First-principles data

half-Heusler TiPtSn (temperature: 300, mass of: Pt, mass: 106.4) was studied in Boltzmann equation in r2SCAN, with Pt's mass set to 106.4, where its coherence fraction κ_C/(κ_P + κ_C) at room temperature from r2SCAN BTE calculations with one element's mass modified equals 0.44 %, its four-phonon contribution to the total scattering rate of heat-carrying phonons at room temperature with one element's mass modified (BTE, r2SCAN) equals 3.9 %, its mean free path Λ_50 at which the normalized cumulative κ_lat reaches 0.5 (r²SCAN BTE, one element's mass modified, T = 300 K) equals 99.6 nm, its κ_L along a at room temperature (BTE, r2SCAN, one element's mass modified) equals 17.89 W/m-K, its κ_L along b at room temperature (r2SCAN, phonon BTE, modified mass for one element) equals 17.89 W/m-K and its κ_L along c at room temperature (r2SCAN BTE, mass of one atomic species changed) equals 17.89 W/m-K. Sc2(CN2)3 in R-3c (temperature: 300, mass of: Sc, mass: 114.8) was studied in Boltzmann equation in r2SCAN, with Sc's mass set to 114.8, where its coherence fraction κ_C/(κ_P + κ_C) at room temperature from r2SCAN BTE calculations with one element's mass modified equals 8.36 %, its four-phonon contribution to the total scattering rate of heat-carrying phonons at room temperature with one element's mass modified (BTE, r2SCAN) equals 35.7 %, its mean free path Λ_50 at which the normalized cumulative κ_lat reaches 0.5 (r²SCAN BTE, one element's mass modified, T = 300 K) equals 19.9 nm, its κ_L along a at room temperature (BTE, r2SCAN, one element's mass modified) equals 3.57 W/m-K, its κ_L along b at room temperature (r2SCAN, phonon BTE, modified mass for one element) equals 3.57 W/m-K and its κ_L along c at room temperature (r2SCAN BTE, mass of one atomic species changed) equals 6.03 W/m-K.